HSE06 ΔSCF on r2SCAN+rVV10 geometries gives a surface Ti atom (bonded to 5 O, and to O of the adsorbate; 1.5 Å below the adsorbate-free surface's top heavy atom) beside the adsorbed product of the step O-Ti(OEt)3* + H2O → O-Ti(OH)(OEt)2* + EtOH (earlier: Ti(OEt)4 monomer binds at O-H and loses OEt as EtOH) on hydroxylated anatase TiO2(001), with 4.7 terminal OH per nm² (coverage 0.78 per nm²) (remark: its lab check passed, but had no case like this; the real surface's full reconstruction is left out; its calibration, in a metal, may not carry over; the product may have lower forms; less sure for a transition metal in a compound) a Ti 2p3/2 binding energy (referenced to the vacuum level of the adsorbate-free surface, calibrated to one measured line) of 463.68 eV. r2SCAN ΔSCF on r2SCAN+rVV10 geometries gives a surface Ti atom (bonded to 5 N, and to In of the adsorbate; 0.1 Å below the adsorbate-free surface's top heavy atom; one of 2 alike) beside the adsorbed product of the step InMe2* → InMe* + Me* (earlier: InMe3 dissociates at its bond to Me) on bare TiN(100) surface (at a coverage of 0.86/nm²) (remark: its lab check passed, but had no case like this; the program warned about the relaxation's electronic state; its calibration, in a metal, may not carry over; the product may have lower forms) a binding energy of the Ti 2p3/2 photoemission line (zero at the Fermi level, calibrated using one measured line) of 454.71 eV. LAK ΔSCF on r2SCAN geometries predicts that a Ti atom (bonded to 3 O at 1.91 to 2.14 Å and 4 N at 2.07 to 2.58 Å; bonded to the added O; 0.4 Å outside the electrode's outer plane) at O on N's site (in the electrode's outer plane) in a stack of TiN(001)/m-ZrO2(010)/TiN(001) stack with 5.5 extra O atoms per nm² (remark: atoms' shifts narrowly missed their lab check; one small model of the interface) has a Ti 2p3/2 CEBE (zero at E_F, scale calibrated to one measured line) of 456.41 eV and a ΔBE of Ti 2p (reference: mean line inside the electrode, defect absent) of 1.50 eV. RPBE ΔSCF on r2SCAN+rVV10 geometries predicts that a surface Ti atom (bonded to 9 Ti, and to 2 Cl of the adsorbate; 0.1 Å above the adsorbate-free surface's top heavy atom; one of 2 alike) beside the adsorbed product of the step MoCl5 → MoCl4* + Cl* on bare Ti(0001) slab (at a coverage of 0.84/nm²) (remark: its lab check passed, but had no case like this; the product may have lower forms) has a binding energy of the Ti 2p3/2 photoemission line (zero at the Fermi level, calibrated using one measured line) of 453.85 eV and a Ti 2p3/2 BE shift from the substrate signal of 0.12 eV. LAK ΔSCF on r2SCAN geometries predicts that a Ti atom (bonded to 3 N at 2.09 to 2.13 Å and 2 O at 2.11 to 2.27 Å; bonded to the added O; in the electrode's outer plane that the polarization points towards) at interstitial O (1.4 Å outside the electrode's outer plane that the polarization points towards) in a stack of orthorhombic Hf0.5Zr0.5O2 between TiN(111) electrodes (remark: atoms' shifts narrowly missed their lab check; one small model of the interface; the stack's own moments are left out) has a Ti 2p3/2 CEBE (zero at E_F, scale calibrated to one measured line) of 454.61 eV and a ΔBE of Ti 2p (reference: mean line inside the electrode, defect absent) of -0.38 eV. HSE06 ΔSCF on r2SCAN+rVV10 geometries predicts that a Ti atom (in I3Ti; bonded to 3 I, and to 2 O of the surface) of reacted TiI4 (split into I3Ti (on O and Zr) and I (on Zr)) on ZrO2(-111) (monoclinic, clean surface) (at a coverage of 0.75/nm²) (remark: its lab check passed, but had no case like this; its calibration, in a metal, may not carry over; other products may be lower; less sure, as electrons probably drifted into a level that the hole pulls down; less sure for a transition metal in a compound) has a Ti 2p3/2 binding energy (referenced to the vacuum level of the adsorbate-free surface, calibrated to one measured line) of 462.21 eV. r2SCAN ΔSCF on r2SCAN+rVV10 geometries gives a surface Ti atom (bonded to 8 Si, and to C of the adsorbate; 0.1 Å below the adsorbate-free surface's top heavy atom) beside intact adsorbed CH2 on bare C54-phase TiSi2(001) (at a coverage of 0.64/nm²) (remark: its lab check passed, but had no case like this; the thin slab distorts; the surface is metastable, as it has a lower form; its calibration, in a metal, may not carry over) a binding energy of the Ti 2p3/2 photoemission line (zero at the Fermi level, calibrated using one measured line) of 453.69 eV. HSE06 ΔSCF on r2SCAN+rVV10 geometries gives a Ti atom (bonded to 4 Cl, and to O of the surface) of intact adsorbed TiCl4 on fluorinated m-HfO2(001) with 7.6 bridging F/nm² (at a coverage of 0.95/nm²) (remark: its lab check passed, but had no case like this; one of several forms of this termination; the surface is metastable, as it has a lower form; its calibration, in a metal, may not carry over; less sure, as electrons probably drifted into a level that the hole pulls down; less sure for a transition metal in a compound) a Ti 2p3/2 binding energy (referenced to the vacuum level of the adsorbate-free surface, calibrated to one measured line) of 464.13 eV.